{"compound": "Pd3Si4", "space_group": "C2/m", "system": "biaxial ε_∥ = -1%, (001) plane", "method": "PET-OMat-S (machine-learned potential)", "E_strain [meV atom⁻¹]": 1.816, "mean in-plane stress (negative in compression) [GPa]": -1.780}
{"compound": "Zn2AlSbO6", "space_group": "R3", "system": "in the ScZn2SbO6 lattice", "method": "r²SCAN", "electron effective mass [mₑ]": 0.24}
{"compound": "C2H6Zn", "space_group": "P2_1/c", "method": "mBJ", "calculated energy band gap [eV]": 5.79}
{"compound": "epsilon-Ti2N", "system": "uniaxially strained by -4.5% along [001]", "method": "HSE", "N(E) within ~0.2 eV of E_F [states/eV per atom]": 0.326, "E_strain [meV atom⁻¹]": 37.97, "stress along the uniaxial loading direction (positive for tension) [GPa]": -23.25}
{"compound": "Lu2CCl2", "space_group": "R-3m", "system": "uniaxially strained by +1% along [1-100]", "method": "r²SCAN", "direction-averaged hole mass m_h (harmonic mean) [mₑ]": 1.028}
{"compound": "PtNi5Co4", "space_group": "Amm2", "method": "r²SCAN", "average volume per atom [Å³ per atom]": 11.2}
{"compound": "K4Zn4As2BiSb", "space_group": "I4mm", "method": "HSE", "calculated energy band gap [eV]": 0.19}
{"compound": "C10H12N2", "space_group": "Cc", "system": "at a pressure of 2 GPa", "method": "HSE06+D3(BJ)", "calculated energy band gap [eV]": 3.66}
{"compound": "MgHg2Zn2Te5", "space_group": "Imm2", "method": "AM05", "electron effective mass [mₑ]": 0.05}
{"compound": "Mg3SSe2", "space_group": "P3m1", "method": "GGA-PBEsol", "average volume per atom [Å³ per atom]": 24.9}
{"compound": "C18H12P4", "space_group": "P-1", "system": "at a pressure of 3 GPa", "method": "r²SCAN+D3(BJ)", "remark": "doubtful: the gap is so narrow that the bands may be inverted", "direction-averaged hole mass m_h (harmonic mean) [mₑ]": 0.361}
{"compound": "Al4In2As3P3", "space_group": "P3m1", "system": "biaxial ε_∥ = +0.75%, (0001) plane", "method": "GGA-PBEsol", "average volume per atom [Å³ per atom]": 23.5}
{"compound": "SnAg3NaTe4", "space_group": "P-43m", "method": "GGA-PBEsol", "formation enthalpy [eV atom⁻¹]": -0.06}
{"compound": "Mo4Hf3", "space_group": "I4/mmm", "method": "r²SCAN", "average volume per atom [Å³ per atom]": 17.7}
{"compound": "delafossite AlCuO2", "space_group": "R-3m", "system": "uniaxially strained by +1% along [0001]", "method": "PET-MAD-S 1.6 (machine-learned potential)", "E_strain [meV atom⁻¹]": 1.640, "stress along the uniaxial loading direction (positive for tension) [GPa]": 5.321}
{"compound": "B3 BeS", "method": "PBEsol+D3(BJ)", "average volume per atom [Å³ per atom]": 13.9}
{"compound": "HgCr2O4", "space_group": "I41/amd", "system": "-3% biaxial strain in the (100) plane, other dimensions held", "method": "HISS", "calculated energy band gap [eV]": 3.89}
{"compound": "Ge3Pb8C", "space_group": "P3m1", "method": "GGA-PBEsol", "average volume per atom [Å³ per atom]": 32.4}
{"compound": "Sn4Cu2Pd", "space_group": "R-3m", "method": "r²SCAN-L", "remark": "doubtful: it includes the strain energy of another functional's geometry", "formation enthalpy [eV atom⁻¹]": -0.08}
{"compound": "AlZn7Ba2", "space_group": "P-4m2", "method": "PET-OMat-S (machine-learned potential)", "elastic stiffness coefficient c44 [GPa]": 21.68, "Hill-averaged Poisson ratio": 0.333, "longitudinal wave velocity of the polycrystalline aggregate [km/s]": 3.241, "polycrystalline shear wave velocity [km/s]": 1.623, "Θ_D (elastic) [K]": 191.1}
{"compound": "Ru3Fe", "space_group": "I4/mmm", "method": "SevenNet-l3i5 (machine-learned potential)", "remark": "not the ground state", "formation enthalpy [eV atom⁻¹]": 0.16}
{"compound": "SnCoMnHf", "space_group": "F-43m", "method": "BEEF-vdW", "bulk modulus B_0 [GPa]": 168}
{"compound": "TaTiLaO6", "space_group": "P-31c", "method": "MN15", "calculated energy band gap [eV]": 7.14}
{"compound": "Li2MgNi3H9", "space_group": "P-3m1", "system": "+3% biaxial strain in the (0001) plane", "method": "vdW-DF-C09", "N(E) within ~0.4 eV of E_F [states/eV per atom]": 0.142, "E_strain [meV atom⁻¹]": 6.728, "mean in-plane stress (negative in compression) [GPa]": 5.066}